DFT results

At the PET-OMat-S (machine-learned potential) level, Y2Ni2Te (P-6m2) shows a formation enthalpy of -0.82 eV per atom. According to r²SCAN+D3(BJ), Ga3In2S2 (No. 166) has a formation enthalpy of -0.09 eV per atom. According to DFT (PBEsol), Mg2RuGa (No. 44) has a formation enthalpy of -0.17 eV per atom. According to BEEF-vdW, Al2HfN2 (No. 166) has a formation enthalpy of -0.90 eV per atom. At the PET-OMat-S (machine-learned potential) level, ZnMg2 (No. 140) shows a formation enthalpy of -0.08 eV per atom. At the DFT (LDA) level, Zr2GeAsTe2 (No. 115) shows a formation enthalpy of -0.93 eV per atom. At the hybrid DFT (HSE06) level, YAlO3 (yttrium orthoaluminate) (No. 74) shows a formation enthalpy of -3.45 eV per atom. Experiment gives YAlO3 (perovskite, Pnma) a formation enthalpy of -1813.4 kJ/mol, or -3.7589 eV/atom (298 K). At the SG4 level, ordered In0.4Ga0.6P0.2As0.8 (No. 160) shows a formation enthalpy of -0.21 eV per atom. At the rev-vdW-DF2 level, SrPbTeO6 (No. 149) (remark: doubtful: it includes the strain energy of another functional's geometry) shows a formation enthalpy of -1.65 eV per atom. According to DFT (r2SCAN), SnIrF6 (No. 148) has a formation enthalpy of -1.93 eV per atom. According to r²SCAN+SOC, Al2B4As3Sb3 (No. 156) has a formation enthalpy of 0.04 eV per atom. According to MACE-MPA-0+D3(BJ) (machine-learned potential), CdAlPS (No. 160) has a formation enthalpy of -0.63 eV per atom. According to hybrid DFT (HSE06), ScLiSe2 (No. 164) has a formation enthalpy of -1.81 eV per atom. According to MACE-MPA-0 (machine-learned potential), ordered Zn0.2Cd0.8S0.2Se0.2Te0.6 (No. 8) has a formation enthalpy of -0.53 eV per atom. According to r²SCAN+rVV10, Fe3RuSi4 (No. 229) (remark: doubtful: it includes the strain energy of another functional's geometry) has a formation enthalpy of -0.33 eV per atom. At the SCAN+rVV10 level, Na3SH (No. 221) shows a formation enthalpy of -0.86 eV per atom. At the MACE-MPA-0 (machine-learned potential) level, Mg2ZnSSeTe (C2) shows a formation enthalpy of -0.99 eV per atom. According to hybrid DFT (HSE06), BaHfAs2O8 (C2/m) has a formation enthalpy of -2.36 eV per atom. According to WC, ordered ZnYCuAs1.5P0.5 (No. 8) (remark: doubtful: it includes the strain energy of another functional's geometry) has a formation enthalpy of -0.71 eV per atom. According to r²SCAN+rVV10, SrTiNiAs2 (No. 119) has a formation enthalpy of -1.02 eV per atom. According to hybrid DFT (HSE06), GdLaON (No. 10) has a formation enthalpy of -2.21 eV per atom. According to DFT (r2SCAN), CrNi5 (No. 216) (remark: not the ground state) has a formation enthalpy of 0.17 eV per atom. According to DFT (r2SCAN), SrSn2Te3 (No. 164) has a formation enthalpy of -0.81 eV per atom. According to WC, ordered KNaSe0.5Te0.5 (No. 99) (remark: doubtful: it includes the strain energy of another functional's geometry) has a formation enthalpy of -1.03 eV per atom. At the PET-MAD-S 1.6 (machine-learned potential) level, ordered Sr1.75Ca0.25N (No. 160) shows a formation enthalpy of -0.72 eV per atom. According to PET-OMat-S (machine-learned potential), FeCu4In (No. 216) (remark: not the ground state) has a formation enthalpy of 0.18 eV per atom. At the mBEEF level, Ti2SnS6 (No. 164) (remark: doubtful: it includes the strain energy of another functional's geometry) shows a formation enthalpy of -1.05 eV per atom. According to DFT (PBEsol), SrMg2Ag4 (No. 139) has a formation enthalpy of -0.24 eV per atom. At the PET-MAD-S 1.6 (machine-learned potential) level, BaLaPd2Ga2 (No. 164) shows a formation enthalpy of -0.80 eV per atom. According to PET-OMat-S (machine-learned potential), Cd3HgS2Te2 (P3m1) has a formation enthalpy of -0.42 eV per atom. According to BLYP, Mn2N (Pnnm) (remark: doubtful: it includes the strain energy of another functional's geometry) has a formation enthalpy of -0.24 eV per atom. At the DFT (PBEsol) level, Hf2TaVC4 (No. 139) shows a formation enthalpy of -0.72 eV per atom.